Computed values

r2SCAN meta-GGA predicts that Cd at the (10-11)[1-210] symmetric tilt grain boundary in hcp Ti (one solute atom per 0.78 nm²) (remark: this method missed its lab check) has a segregation energy from a substitutional site in bulk Ti (negative if bound) (most stable site) of -0.11 eV.